First-principles data

HSE06 on r²SCAN geometries predicts that an O atom (bonded to 2 In, 1 Ga and 1 Zn; 3.49 Å from the defect) at an O vacancy with one H 2.3 Å away (charge -1; as H on metal; the missing O was bonded to 2 In and 2 Ga; the metals nearest to the vacant site are In at 1.8 Å, Ga at 2.2 Å, In at 2.4 Å, Ga at 2.4 Å and In at 2.8 Å) in a-InGaZnO (In:Ga:Zn = 3:2:1) (remark: such values missed their lab check; a learned potential made the glass; metals trap two of the electrons, and in HSE06 such forms are almost never as stable as charge +1; the sign means little, as η is near 1) has a C_Q(¹⁷O) of 2.28 MHz.

r2SCAN predicts that Sc on B's site in cubic BAs (space group F-43m) (net spin 1 μB at charge +1 and 0 μB at charge 0) (remark: it has rearranged away from the named sites; one charge would lose its carrier to a band; from an extrapolated curve; such values missed their lab check) has a reorganisation energy λ for q = +1, starting at the q = 0 equilibrium geometry of 0.28 eV and a S (q = +1, from the q = 0 geometry) of 19.

RPBE//rev-vdW-DF2 gives CH₂CHCC* → CHCHCC* + H* on the Al-terminated Ni₂Al₃(101̄1) surface (remark: not checked against measurements) a surface reaction energy ΔE, each adsorbate in its own cell of 0.24 eV.

HSE06 at r²SCAN's lattice predicts that a H interstitial complexed with an O-site vacancy (Hᵢ–V(O)) in hexagonal La₂O₃ (space group P3̄m1) (charge +1, at a 6-fold site of O, D3d symmetry, local vibrational mode: the 2nd highest of 2, 2-fold degenerate) (remark: the H fills the vacancy) has a harmonic vibrational frequency (70-site supercell, single k-point) of 734 1/cm.